DFT results

[HSE06 ΔSCF on r²SCAN+rVV10 geometries] clean (001)-oriented monoclinic HfO2 surface, surface O atom (bonded to H and 2 Hf; donating an H bond to S; 0.1 Å above the adsorbate-free surface's top heavy atom) beside reacted H2S (split into SH (on Hf) and H (on O)), coverage 0.95 per nm² (remark: its lab check passed, but had no case like this; the surface is metastable, as it has a lower form; other products may be lower): core-level O 1s binding energy (from the vacuum level of the adsorbate-free surface, calibrated to one measured line) = 537.39 eV, core-level O 1s binding-energy shift (relative to the substrate's own line) = 1.35 eV
[PBEsol ΔSCF on r²SCAN+rVV10 geometries] α-Al2O3 (0001) (hydroxylated, bridging OH: 15.3 nm⁻²), surface O atom (bonded to 2 Al, and to Al of the adsorbate; accepting an H bond from O; level with the adsorbate-free surface's top heavy atom; one of 2 alike) beside the adsorbed product of the step O-H* + O-AlMe2* → (O)2AlMe* + CH4 (earlier: AlMe3 monomer binds at O-H and loses Me as CH4), coverage 0.73 per nm² (remark: its lab check passed, but had no case like this; the product may have lower forms): core-level O 1s binding energy (from the vacuum level of the adsorbate-free surface, calibrated to one measured line) = 534.04 eV, core-level O 1s binding-energy shift (relative to the substrate's own line) = -0.30 eV
[HSE06 ΔSCF on r²SCAN+rVV10 geometries] (101) surface of α-cristobalite SiO2 with a single-silanol density of 4.9 nm⁻², surface O atom (bonded to H and Si, and to Zr of the adsorbate; level with the adsorbate-free surface's top heavy atom) beside the adsorbed product of the step O-Zr(NMe2)3* → O-ZrH(NMe2)2* + MeN=CH2 (earlier: Zr(NMe2)4 binds at O-H and loses NMe2 as HNMe2), coverage 0.61 per nm² (remark: its lab check passed, but had no case like this; the product may have lower forms): core-level O 1s binding energy (from the vacuum level of the adsorbate-free surface, calibrated to one measured line) = 539.07 eV, core-level O 1s binding-energy shift (relative to the substrate's own line) = 1.12 eV
[PBEsol ΔSCF on r²SCAN+rVV10 geometries] hydroxylated wurtzite ZnO(10-10), with 3.0 terminal OH, 3.0 bridging OH and 3.0 H2O per nm²: core-level O 1s binding energy (interior line, about 6 Å deep, from the vacuum level, calibrated to one measured line) = 535.05 eV
[RPBE ΔSCF on r²SCAN+rVV10 geometries] W(110) (clean surface), O atom (bonded to H and C, and to W of the surface) of intact adsorbed acetic acid, coverage 0.88 per nm² (remark: its lab check passed, but had no case like this; at best metastable, as a reacted form is lower): core-level O 1s binding energy (from the Fermi level, calibrated to one measured line) = 533.34 eV
[PBEsol ΔSCF on r²SCAN+rVV10 geometries] InGaZnO4 (amorphous, bare surface), surface O atom (bonded to Ga and In, and to Al of the adsorbate; 0.1 Å below the adsorbate-free surface's top heavy atom) beside intact adsorbed AlMe3, coverage 0.86 per nm² (remark: its lab check passed, but had no case like this; one small patch, and a learned potential made the glass; at best metastable, as a reacted form is lower): core-level O 1s binding energy (from the vacuum level of the adsorbate-free surface, calibrated to one measured line) = 536.61 eV, core-level O 1s binding-energy shift (relative to the substrate's own line) = 0.52 eV
[HSE06 ΔSCF on r²SCAN+rVV10 geometries] clean (-111)-oriented monoclinic ZrO2 surface, surface O atom (bonded to 2 Zr, and to Cl of the adsorbate; 0.1 Å above the adsorbate-free surface's top heavy atom) beside reacted Cl2 (split into Cl (on O) and Cl (on Zr)), coverage 0.75 per nm² (remark: its lab check passed, but had no case like this; other products may be lower; less sure, as electrons probably drifted into a level that the hole pulls down): core-level O 1s binding energy (from the vacuum level of the adsorbate-free surface, calibrated to one measured line) = 537.41 eV, core-level O 1s binding-energy shift (relative to the substrate's own line) = 2.23 eV
[HSE06 ΔSCF on r²SCAN+rVV10 geometries] bare Si(100), with buckled dimers (p(2×2)), O atom (in C2F3O2; bonded to C, and to Si of the surface; one of 2 alike) of reacted CF3COOH (split into C2F3O2 (on Si) and H (on Si)), coverage 0.85 per nm² (remark: other products may be lower): core-level O 1s binding energy (from the vacuum level of the adsorbate-free surface, calibrated to one measured line) = 536.23 eV
[PBEsol ΔSCF on r²SCAN+rVV10 geometries] hydroxylated (111)-oriented slab of bixbyite In2O3 with 3.4 bridged OH groups per nm², surface O atom (bonded to H and 2 In; level with the surface's top heavy atom; one of 3 alike): core-level O 1s binding energy (from the vacuum level, calibrated to one measured line) = 535.41 eV, core-level O 1s binding-energy shift (relative to the substrate's own line) = 1.35 eV
[HSE06 ΔSCF on r²SCAN+rVV10 geometries] bare monoclinic WO3(001), surface O atom (bonded to W; level with the surface's top heavy atom; one of 4 alike) (remark: its lab check passed, but had no case like this): core-level O 1s binding energy (from the vacuum level, calibrated to one measured line) = 537.11 eV, core-level O 1s binding-energy shift (relative to the substrate's own line) = 0.13 eV
[RPBE ΔSCF on r²SCAN+rVV10 geometries] bare RuAl(110), O atom (in CHO2; bonded to C, and to Al and Ru of the surface) of reacted HCOOH (split into CHO2 (on Al and Ru) and H (on Ru)), coverage 1.00 per nm² (remark: its lab check passed, but had no case like this; other products may be lower): core-level O 1s binding energy (from the Fermi level, calibrated to one measured line) = 531.30 eV
[HSE06 ΔSCF on r²SCAN+rVV10 geometries] Si0.5Ge0.5(100), with OH on each dimer's Si and H on its Ge, on alternate sides of the row, O atom (in C5H8O2; bonded to H and C; donating an H bond to O) of reacted acetylacetone (enol) (inserted into a surface Ge-Si bond), coverage 0.82 per nm² (remark: one random arrangement of the alloy; other products may be lower): core-level O 1s binding energy (from the vacuum level of the adsorbate-free surface, calibrated to one measured line) = 537.30 eV